DFT results

When the mean spectrum of 56 random O atoms in amorphous gallium-zinc oxide (1:2 Ga:Zn) (defect-free, 1 eV broadening, energy scale calibrated to ZnO's measured peak) is calculated with LAK with a full core hole on r2SCAN geometries (remark: such values missed their lab check; a learned potential made the glass), the O K-edge XANES onset energy at σ = 0.25 Mb is 532.29 eV, the intensity-weighted mean energy of the O K-edge absorption (528–548 eV) is 538.61 eV and the energy position E_max of the only O K-edge XAS maximum is 534.7 eV. When an ordered monolayer of the alkyne C6H10 (R-C≡CH → RCC* + ½ H2, R = butyl) on bare Al(111) surface (4.15 molecules per nm², 2 per cell) is calculated with rev-vdW-DF2 (remark: not checked against measurements), the work function Φ of the uncoated substrate is 4.24 eV. We ran PBEsol ΔSCF on r2SCAN+rVV10 geometries on an F atom (in F4Mo; bonded to Mo, and to Ga of the surface; F-Mo 2.15 Å, F-surface Ga 1.87 Å) of reacted MoF6 (split into F4Mo (on Ga and O) and 2 × F (on Ga)) on bare β-Ga2O3(010) (coverage 0.73 per nm²) (remark: not checked against measurements; the surface is metastable, as it has a lower form; other products may be lower) and found that its F 1s binding energy shift relative to F bonded to Mo in gas-phase MoF6 is -1.82 eV. We ran harmonic transition-state theory on rev-vdW-DF2 on CH3CH2OH* decomposition to CH2CH2OH* + H* over Rh(111) in the presence of coadsorbed ethylcyclopentadienyl (EtCp) at 1.9 nm⁻² (1.57 nm² cell) (remark: this method missed its lab check on clean surfaces' barriers; any barrier to entering the layer is left out) and found that its log10 γ (reaction probability per gas-phase collision with the surface, no blocking by the layer, 300 °C) is -4.9. We ran ωB97X-D3(BJ) on the reactant complex of the gas-phase silylation RhCl3 + SiHCl3 → Rh(SiCl3)Cl2 + HCl (singlet) and found that its internuclear distance R(Rh–H) of the additional bond between the two reactant fragments is 1.53 Å, its Mayer bond order (MBO) of the additional Rh–H bond linking the reactants is 0.63, its internuclear distance R(Rh–Cl) of the additional bond between the two reactant fragments is 2.56 Å, its Mayer bond order (MBO) of the additional Rh–Cl bond linking the reactants is 0.38 and its sum of Hirshfeld atomic charges Σq over the fragment from reactant 1 is -0.36 e. We ran r2SCAN with HSE06 band edges on vanadium on the yttrium site in rhombohedral YOF [R-3m] (remark: this method missed its lab check) and found that its most positive stable charge state is 2 e. When the reaction Si2H6* → 2 SiH3* on Co/Si-terminated CoSi(100) precovered with 3.4 CO per nm² (1.17 nm² cell) is calculated with optB88-vdW//rev-vdW-DF2 (remark: the same calculation in rev-vdW-DF2 missed its lab check on clean surfaces' barriers; it may split as it lands), the transition-state energy relative to the adsorbed reactant is 0.53 eV. When a complex of one oxygen vacancy and 2 fluorine atoms near the interface of amorphous SiO2 with the β-Ga2O3(-201) substrate (1.0 Å into the β-Ga2O3 from interface 1) is calculated with HISS (remark: one site in one model; shallow levels aren't counted), the stable charge across the gap of β-Ga2O3 is 0.00 e. We ran PBEsol on HSE06 geometries on tantalum on the zirconium site (TaZr) in monoclinic ZrO2 (charge 0, spin 1/2, about C1 symmetry, nucleus: O with 1 Ta at 2.05 Å and 2 Zr at 2.05 to 2.17 Å, 2.05 Å from the atom with the most spin) and found that its ¹⁷O isotropic hyperfine coupling constant is 3.94 MHz, its ¹⁷O anisotropic HFCC A_aniso (A∥ = A_iso + 2A_aniso) is -1.84 MHz, its oxygen-17 quadrupole coupling constant (QCC) is -1.22 MHz and its integrated spin magnetization in the atom's Voronoi volume is 0.027 electrons. We ran r2SCAN on r2SCAN+rVV10 geometries on a surface F atom (bonded to Hf, and to Al of the adsorbate; 0.5 Å below the adsorbate-free surface's top heavy atom) beside intact adsorbed AlMe2Cl on fluorinated (-111) surface of monoclinic HfO2 with 18.3 F atoms per nm² (coverage 0.76 per nm²) (remark: the surface is metastable, as it has a lower form; a bond of the surface opens) and found that its Bader charge on F in the ground state is -0.81 e and its q_Bader(F) with the core hole (hole charge included) is -0.05 e. When the aqueous oxidation of the Ga-As bond of Ga(OH)2(H2O)-AsH2 (a cluster model of GaAs) by H2O2 (1 further explicit water, etchant at 1 mol/L, a third alternative to the lowest path found, one-step oxidation) is calculated with ωB97M-V/SMD//B3LYP-D4 (remark: this method missed its lab check; a closed shell was kept, though an open one is lower; the metal has fewer neighbors than in many solids, so may react far more easily than its film; the metal may hold too few waters; ωB97M-V's barriers on metals are below measured ones), the Δ‡G at 25 °C (greatest increase from the reactants or any preceding local minimum) is 142.1 kJ mol⁻¹. We ran RPBE-D3//r2SCAN+rVV10 on MoO2Cl2/diamond(100)-2×1 (bare, symmetric dimers) (coverage 0.99 per nm², intact) (remark: the same calculation in r2SCAN+rVV10 missed its lab check; partly dissociated, with a bond stretched by over 18%) and found that its E_ads (negative for stable adsorption) is -2.33 eV.